Q: What does DFT-PBEsol give for a superlattice of alternating (001) layers of anatase TiO₂ and HfO₂ (2/2 cation-layer repeat, stress σ = 0, SG P21/m, ideal anatase axes, a ≤ b) (remark: the same calculation in PBEsol on the r2SCAN+rVV10 structure missed its lab check)?
A: The optical relative permittivity parallel to a is 5.24, the ion-clamped dielectric constant along b is 5.11 and the optical dielectric constant along the c axis is 4.88.

Task: estimate the DFT (LDA) result for an anatase TiO₂ supercell of 16 formula units with 1 Ti replaced by Sr and 1 O vacancy (most stable configuration found, fully relaxed, Pm symmetry, ideal anatase axes, a ≤ b) (remark: the same calculation in PBEsol on the r2SCAN+rVV10 structure missed its lab check).
Answer: optical relative permittivity parallel to a 6.34, ion-clamped dielectric constant along b 6.07 and optical dielectric constant along the c axis 5.77

Q: What does DFT-PBEsol give for perovskite SrHfO₃ with 1 Hf replaced by Mg and 2 Sr by La in a supercell of 8 formula units (lowest-energy configuration found, zero stress, space group P1, pseudocubic axes with a ≤ b ≤ c) (remark: the same calculation in PBEsol on the r2SCAN+rVV10 structure missed its lab check)?
A: The optical relative permittivity parallel to a is 4.44, the ion-clamped dielectric constant along b is 4.50 and the optical dielectric constant along the c axis is 4.49.

Q: What does DFT-PBEsol give for TiO₂ with a rutile-type crystal structure ((101) film at +0.5% biaxial strain, space group P1, the ideal rutile cell's axes) (remark: the same calculation in PBEsol on the r2SCAN+rVV10 structure missed its lab check; its symmetry isn't settled)?
A: The optical relative permittivity parallel to a is 7.17, the ion-clamped dielectric constant along b is 7.19 and the optical dielectric constant along the c axis is 8.76.

Q: What does DFT-PBEsol give for Ruddlesden-Popper Sr3Hf2O7 ((001) film at -2% biaxial strain, space group C2/c, the ideal Ruddlesden-Popper cell's axes a ≤ b) (remark: the same calculation in PBEsol on the r2SCAN+rVV10 structure missed its lab check)?
A: The optical relative permittivity parallel to a is 4.22, the ion-clamped dielectric constant along b is 4.22 and the optical dielectric constant along the c axis is 4.26.

Q: What does DFT-PBEsol give for perovskite SrTiO3 with 2 Ta for Ti and 1 Sr vacancy in 8 formula units (lowest arrangement found, stress-free, space group P2, pseudocubic axes a ≤ b ≤ c) (remark: the same calculation in PBEsol on the r2SCAN+rVV10 structure missed its lab check)?
A: The optical relative permittivity parallel to a is 5.92, the ion-clamped dielectric constant along b is 5.99 and the optical dielectric constant along the c axis is 5.68.

Task: estimate the DFT-PBEsol result for perovskite SrTiO3 with 1 La for Sr and 1 Al for Ti in 4 formula units (lowest arrangement found, (001) film clamped to the lattice of SrRuO3, space group P1, pseudocubic axes a ≤ b) (remark: the same calculation in PBEsol on the r2SCAN+rVV10 structure missed its lab check; for one orientation of the dopants).
Answer: optical relative permittivity parallel to a 5.71, ion-clamped dielectric constant along b 5.62 and optical dielectric constant along the c axis 5.71

Q: What does DFT-PBEsol give for Al-substituted rutile TiO₂ (8-f.u. supercell, 2 Al_Ti, 1 oxygen vacancy) (lowest-energy arrangement considered, (101) film with in-plane lattice parameters fixed to those of IrO₂, SG P1, axes as in ideal rutile) (remark: the same calculation in PBEsol on the r2SCAN+rVV10 structure missed its lab check)?
A: The optical relative permittivity parallel to a is 5.61, the ion-clamped dielectric constant along b is 5.47 and the optical dielectric constant along the c axis is 6.49.

Q: What does PBEsol on r2SCAN+rVV10 geometries give for Sr₄Zr₃O₁₀ in the Ruddlesden-Popper structure (P21/c space group, no applied stress, a ≤ b in the frame of the ideal RP cell) (remark: this method missed its lab check; the Ruddlesden-Popper cell can't hold tilts that may lower it)?
A: The optical relative permittivity parallel to a is 4.46, the ion-clamped dielectric constant along b is 4.46 and the optical dielectric constant along the c axis is 4.42.

Task: estimate the DFT (LDA) result for Al-substituted rutile TiO₂ (8-f.u. supercell, 2 Al_Ti, 1 oxygen vacancy) ((101) film held at 50% of the full epitaxial strain for a RuO₂ substrate, most favorable configuration found, space group P1, ideal rutile coordinate system) (remark: the same calculation in PBEsol on the r2SCAN+rVV10 structure missed its lab check).
Answer: optical relative permittivity parallel to a 5.68, ion-clamped dielectric constant along b 5.63 and optical dielectric constant along the c axis 6.56

Q: What does r2SCAN+rVV10 give for perovskite SrTiO₃ with 1 Ti replaced by Ga and 1 O by F in a supercell of 4 formula units (lowest-energy configuration found, zero stress, space group Pm, pseudocubic axes with a ≤ b ≤ c) (remark: not checked against measurements; from finite fields, so perhaps 2-3% low)?
A: The optical relative permittivity parallel to a is 4.92, the ion-clamped dielectric constant along b is 4.86 and the optical dielectric constant along the c axis is 4.58.

Task: estimate the DFT-PBEsol result for perovskite-structured KTaO₃ (biaxially strained (001) film, ε = +1%, Amm2 structure, pseudocubic axes a_pc ≤ b_pc) (remark: the same calculation in PBEsol on the r2SCAN+rVV10 structure missed its lab check).
Answer: optical relative permittivity parallel to a 5.29, ion-clamped dielectric constant along b 5.29 and optical dielectric constant along the c axis 5.41

Q: What does DFT (LDA) give for anatase TiO2 with 1 Ga for Ti and 1 Cl for O in 16 formula units (lowest arrangement found, stress-free, space group P1, the ideal anatase cell's axes a ≤ b) (remark: the same calculation in PBEsol on the r2SCAN+rVV10 structure missed its lab check)?
A: The optical relative permittivity parallel to a is 6.67, the ion-clamped dielectric constant along b is 6.64 and the optical dielectric constant along the c axis is 6.10.

Q: What does PBEsol on r2SCAN+rVV10 geometries give for (Y, F) co-doped rutile TiO₂ with 2 Y replacing Ti and 2 F replacing O in 8 formula units (lowest-energy configuration found, relaxed to zero stress, space group P1, parent rutile axes with a ≤ b) (remark: this method missed its lab check; the rutile cell is partly reconstructed)?
A: The optical relative permittivity parallel to a is 4.93, the ion-clamped dielectric constant along b is 5.11 and the optical dielectric constant along the c axis is 5.90.

Q: What does DFT-PBEsol give for rutile TiO₂ codoped with 1 Al_Ti and 1 Ta_Ti per 8 f.u. (lowest-energy config. found, (110) film strained to match SnO₂, s.g. P1, ideal rutile axes a ≤ b) (remark: the same calculation in PBEsol on the r2SCAN+rVV10 structure missed its lab check; functionals give different space groups; for one orientation of the dopants)?
A: The optical relative permittivity parallel to a is 6.19, the ion-clamped dielectric constant along b is 6.22 and the optical dielectric constant along the c axis is 6.43.

Q: What does DFT (LDA) give for a rutile cell of 8 TiO₂ formula units with 1 Ti replaced with Al and 1 H inserted interstitially (lowest-energy config. found, (110) film strained to match IrO₂, s.g. P1, ideal rutile axes a ≤ b) (remark: the same calculation in PBEsol on the r2SCAN+rVV10 structure missed its lab check)?
A: The optical relative permittivity parallel to a is 6.55, the ion-clamped dielectric constant along b is 6.67 and the optical dielectric constant along the c axis is 6.93.

Task: estimate the PBEsol on r2SCAN+rVV10 geometries result for (B, F) co-doped rutile TiO₂ with 1 B replacing Ti and 1 F replacing O in 8 formula units (lowest-energy configuration found, relaxed to zero stress, space group P1, parent rutile axes with a ≤ b) (remark: this method missed its lab check).
Answer: optical relative permittivity parallel to a 6.16, ion-clamped dielectric constant along b 6.10 and optical dielectric constant along the c axis 7.28

Task: estimate the DFT (LDA) result for perovskite SrTiO3 with 2 La for Sr and 2 Al for Ti in 8 formula units (one quasi-random cell, stress-free, space group Amm2, pseudocubic axes a ≤ b ≤ c) (remark: the same calculation in PBEsol on the r2SCAN+rVV10 structure missed its lab check).
Answer: optical relative permittivity parallel to a 5.79, ion-clamped dielectric constant along b 5.74 and optical dielectric constant along the c axis 5.74

Q: What does DFT-PBEsol give for Be-doped rock-salt MgO (2 Be replacing Mg in 16 formula units) (one quasi-random cell, (001) film at 0% biaxial strain, space group Cm, pseudocubic axes a ≤ b) (remark: the same calculation in PBEsol on the r2SCAN+rVV10 structure missed its lab check)?
A: The optical relative permittivity parallel to a is 3.20, the ion-clamped dielectric constant along b is 3.22 and the optical dielectric constant along the c axis is 3.20.

Q: What does PBEsol on r2SCAN+rVV10 geometries give for perovskite SrTiO3 ((110) film at +2% biaxial strain, space group Cc, pseudocubic axes a ≤ b) (remark: this method missed its lab check)?
A: The optical relative permittivity parallel to a is 6.01, the ion-clamped dielectric constant along b is 6.01 and the optical dielectric constant along the c axis is 5.76.

Q: What does PBEsol on r2SCAN+rVV10 geometries give for Pb-doped Sr₂TiO₄ (Ruddlesden-Popper phase, 2 Sr replaced per 4 formula units) (lowest arrangement found, stress-free, space group P-1, the ideal Ruddlesden-Popper cell's axes a ≤ b) (remark: this method missed its lab check)?
A: The optical relative permittivity parallel to a is 5.90, the ion-clamped dielectric constant along b is 5.76 and the optical dielectric constant along the c axis is 5.36.

Q: What does DFT-PBEsol give for a rutile cell of 8 TiO₂ formula units with 1 Ti replaced with Ga and 1 Li inserted interstitially (most stable configuration found, fully relaxed, P1̄ symmetry, ideal rutile axes, a ≤ b) (remark: the same calculation in PBEsol on the r2SCAN+rVV10 structure missed its lab check)?
A: The optical relative permittivity parallel to a is 6.32, the ion-clamped dielectric constant along b is 6.59 and the optical dielectric constant along the c axis is 7.73.

Q: What does DFT-PBEsol give for perovskite-structured PbTiO₃ (biaxially strained (001) film, ε = 0%, Amm2 structure, pseudocubic axes a_pc ≤ b_pc) (remark: the same calculation in PBEsol on the r2SCAN+rVV10 structure missed its lab check)?
A: The optical relative permittivity parallel to a is 7.40, the ion-clamped dielectric constant along b is 7.40 and the optical dielectric constant along the c axis is 7.73.

Q: What does DFT-PBEsol give for Ca-doped Sr₃Ti₂O₇ (Ruddlesden-Popper phase, 2 Sr replaced per 2 formula units) (lowest arrangement found, stress-free, space group Cc, the ideal Ruddlesden-Popper cell's axes a ≤ b) (remark: the same calculation in PBEsol on the r2SCAN+rVV10 structure missed its lab check)?
A: The optical relative permittivity parallel to a is 5.46, the ion-clamped dielectric constant along b is 5.46 and the optical dielectric constant along the c axis is 5.24.

Q: What does PBEsol on r2SCAN+rVV10 geometries give for MgO in the rock-salt structure (film orientation: (111), biaxial strain: +1%, SG: R3̄m, axes: pseudocubic, a ≤ b ≤ c) (remark: this method missed its lab check)?
A: The optical relative permittivity parallel to a is 3.17, the ion-clamped dielectric constant along b is 3.17 and the optical dielectric constant along the c axis is 3.17.

Task: estimate the r2SCAN+rVV10 result for perovskite SrTiO3 ((001) film clamped to the lattice of SrVO3, space group I4cm, pseudocubic axes a ≤ b) (remark: not checked against measurements; from finite fields, so perhaps 2-3% low).
Answer: optical relative permittivity parallel to a 5.53, ion-clamped dielectric constant along b 5.53 and optical dielectric constant along the c axis 5.16

Q: What does DFT (LDA) give for rutile TiO₂ codoped with 3 Ga_Ti and 3 Ta_Ti per 8 f.u. (single quasirandom supercell relaxed to zero stress, Imm2, referred to the ideal rutile cell with a ≤ b) (remark: the same calculation in PBEsol on the r2SCAN+rVV10 structure missed its lab check)?
A: The optical relative permittivity parallel to a is 5.49, the ion-clamped dielectric constant along b is 5.49 and the optical dielectric constant along the c axis is 5.95.

Q: What does DFT (LDA) give for rutile TiO2 with 2 Sr for Ti and 2 O vacancies in 8 formula units (lowest arrangement found, stress-free, space group P1, the ideal rutile cell's axes a ≤ b) (remark: the same calculation in PBEsol on the r2SCAN+rVV10 structure missed its lab check; the rutile cell is probably only metastable; the rutile cell is partly reconstructed; functionals give different forms of the rutile cell)?
A: The optical relative permittivity parallel to a is 4.70, the ion-clamped dielectric constant along b is 5.05 and the optical dielectric constant along the c axis is 5.21.

Q: What does DFT-PBEsol give for Hf-doped SrTiO₃ perovskite (1 Hf replacing Ti per 4 f.u.) ((001) epilayer on SrVO₃ with no strain relaxation, space group P4, pseudocubic axes chosen so that a ≤ b) (remark: the same calculation in PBEsol on the r2SCAN+rVV10 structure missed its lab check; for one orientation of the dopants)?
A: The optical relative permittivity parallel to a is 5.67, the ion-clamped dielectric constant along b is 5.67 and the optical dielectric constant along the c axis is 5.28.

Q: What does DFT-PBEsol give for a rocksalt MgO/BeO (110) superlattice (P21 structure at zero stress, 4 + 2 cation planes per period, a ≤ b (pseudocubic)) (remark: the same calculation in PBEsol on the r2SCAN+rVV10 structure missed its lab check)?
A: The optical relative permittivity parallel to a is 3.15, the ion-clamped dielectric constant along b is 3.11 and the optical dielectric constant along the c axis is 3.14.

Q: What does DFT (LDA) give for perovskite-structured BaSnO₃ (I4/mcm film in (001) orientation, strained -3% along both in-plane directions, a ≤ b in the pseudocubic basis) (remark: the same calculation in PBEsol on the r2SCAN+rVV10 structure missed its lab check)?
A: The optical relative permittivity parallel to a is 4.64, the ion-clamped dielectric constant along b is 4.64 and the optical dielectric constant along the c axis is 4.77.

Task: estimate the DFT-PBEsol result for Si-doped SrTiO₃ perovskite (1 Si replacing Ti per 4 f.u.) (relaxed to zero stress, P4/m symmetry, referred to the pseudocubic cell with a ≤ b ≤ c) (remark: the same calculation in PBEsol on the r2SCAN+rVV10 structure missed its lab check).
Answer: optical relative permittivity parallel to a 5.77, ion-clamped dielectric constant along b 5.77 and optical dielectric constant along the c axis 5.72